Ca2MnF6(102) slab (I4/mmm) by r2SCAN+U => surface energy 0.55 J/m²
SrPd5(0001) slab (P6/mmm) by r2SCAN => surface energy 1.46 J/m²
LaNi2GeSb (P4/nmm), (112) surface, no spin by r2SCAN => surface energy 1.16 J/m²
BiMg2O2(AsO4) (Cmcm), (130) surface by r2SCAN => surface energy 0.75 J/m²
Pd7Ag2(10-10) slab (P-31m) by r2SCAN+rVV10 => surface energy 1.90 J/m²
GeSb4S7(10-14) slab (P-3m1) by r2SCAN+rVV10 => surface energy 0.29 J/m²
MgIn2GeO6(11-20) slab (R3) by r2SCAN => surface energy 1.47 J/m²
Mo3N2 (R-3m), (10-17) surface by r2SCAN => surface energy 2.70 J/m²
LaIrCu(001) slab (Imma) by r2SCAN => surface energy 1.14 J/m²
TiV2C2(01-15) slab (R-3m) by r2SCAN => surface energy 2.26 J/m²
LiNi6Si4(10-11) slab (P-6m2), spin-restricted by r2SCAN => surface energy 1.65 J/m²
2H-tantalum diselenide(0001) slab (P6_3/mmc) by r2SCAN+rVV10 => surface energy 0.19 J/m²